{"compound": "LaIrIn4", "space_group": "Cmcm", "method": "r2SCAN", "elastic constant (C11) [GPa]": 134, "elastic constant (C12) [GPa]": 40.8, "elastic constant (C13) [GPa]": 76.1, "elastic constant (C22) [GPa]": 141, "elastic constant (C23) [GPa]": 56.3, "elastic constant (C33) [GPa]": 98.1}
{"compound": "ScCo6Ga5", "space_group": "Cmmm", "method": "r2SCAN", "resistivity times mean free path along worst axis [×10⁻¹⁶ Ω m²]": 36.4}
{"compound": "YScH2Br4", "space_group": "P-6m2", "method": "r²SCAN+rVV10", "hole mass (in the ab plane) [m_e]": 2.1, "hole mass (along c) [m_e]": 2.6}
{"compound": "Ti3Pt2Ga", "space_group": "P4/mmm", "method": "r2SCAN", "bulk modulus [GPa]": 170}